DFT results

ring-to-chain isomerization of adsorbed C6 on Ru(0001), chain-C6: a chain of bare carbon atoms, ring-C6: a ring of bare carbon atoms
functional: optB88-vdW//rev-vdW-DF2
remark: the same calculation in rev-vdW-DF2 missed its lab check
barrier height from the adsorbed reactant to the transition state: 0.79 eV

*C$_{2}$H$_{2}$ → *CHC + *H over Mo(110)
functional: RPBE//rev-vdW-DF2
barrier height from the adsorbed reactant to the transition state: 1.12 eV
apparent activation barrier, referenced to the gas-phase reactant: -2.30 eV